RbYCdN2 (P-4m2) / PET-MAD-S 1.6 (machine-learned potential) / elastic stiffness constant C44: 6.37 GPa / Poisson's ratio ν_H in the Hill approximation: 0.284
YPb3 (Pm-3m) / optB88-vdW / elastic stiffness constant C44: 14.97 GPa / Poisson's ratio ν_H in the Hill approximation: 0.429 / aggregate compressional wave velocity V_P: 2.366 km/s / speed of sound (shear waves, polycrystal): 0.833 km/s / Debye temperature from elastic wave velocities: 90.60 K